r²SCAN run on rhombohedral ordered PbZr0.5Ti0.5O3 in #160 finished: m*_DOS (electrons) = 3.8 mₑ, N_c at room temperature = 1.9e+20 per cm³, ΔE to next CB = 0.00 eV, effective mass of holes = 0.71 mₑ, valence band DOS mass = 1.8 mₑ, effective density of states for holes at room temperature = 6.3e+19 per cm³
r²SCAN run on Ag4AuGa3 in I4/mmm finished: reflectivity (450 nm) = 78 %, reflectivity (550 nm) = 79 %, reflectivity (633 nm) = 82 %, reflectivity (650 nm) = 82 %
r²SCAN+rVV10 run on orthorhombic Cs3I2F in #63 finished: main component V_zz of the EFG tensor at F = -0.129 ×10²¹ V/m², EFG asymmetry (F) = 0.92
r²SCAN run on monoclinic Mg2Ag8Sb in #12 finished: elastic constant C46 = 4.6 GPa